Simulation summary

Ta6B4C5 in C2/m by PBEsol => net moment 0.00 μB per atom
HfInSc15Si15O56 in C2, No. 5 by r2SCAN => net moment 0.00 μB per atom
PtTi3N in Pm-3m, No. 221 by r2SCAN => net moment 0.00 μB per atom
AgBaNaSiO4 in P-42c, No. 112 by r2SCAN => net moment 0.00 μB per atom
Sc3Lu2O7 in Cm, No. 8 by r2SCAN => net moment 0.00 μB per atom
GaTa4Se9 in P3m1 by r2SCAN+rVV10 => net moment 0.00 μB per atom
Nb16CsC8P4Se8 in P-6m2, No. 187 by r2SCAN => net moment 0.00 μB per atom
Zn8Zr7Li in P4/mmm, No. 123 by r2SCAN => net moment 0.00 μB per atom
Li3B2N2 in Immm, No. 71 by r2SCAN+rVV10 => net moment 0.00 μB per atom
MgGa2Se4 (magnesium gallium selenide) in C2/m, No. 12 by r2SCAN+rVV10 => net moment 0.00 μB per atom
Tc2TiSi6 in Fmmm, No. 69 by r2SCAN => net moment 0.00 μB per atom
CrGaO3 in C2/m, No. 12 by r2SCAN => net moment 0.00 μB per atom
SrFe2As2 (Sr-122) in I4/mmm, No. 139 by r2SCAN => net moment 0.00 μB per atom
Ta2MnCo3 in P63/mmc by r2SCAN => net moment 0.00 μB per atom
Mo2Cu3AgTe8 in C2, No. 5 by r2SCAN => net moment 0.00 μB per atom
HfAs2O7 (hafnium pyroarsenate) in P212121, No. 19 by r2SCAN => net moment 0.00 μB per atom